Calculated properties

Task: estimate the HSE06 with spin-orbit coupling where it matters, at 300 K result for monoclinic CaBaGeS4 in P21/m.
Answer: density-of-states mass of the electrons in HSE06 0.82 mₑ

Task: estimate the HSE06 with spin-orbit coupling where it matters, at 300 K result for chalcopyrite ZnGeAs2 in I-42d.
Answer: density-of-states mass of the electrons in HSE06 0.06 mₑ

Task: estimate the HSE06 with spin-orbit coupling where it matters, at 300 K result for Sr3Ga2O6 in I4/mmm.
Answer: density-of-states mass of the electrons in HSE06 0.44 mₑ

Task: estimate the HSE06 with spin-orbit coupling where it matters, at 300 K result for zinc-blende ZnS in F-43m.
Answer: density-of-states mass of the electrons in HSE06 0.20 mₑ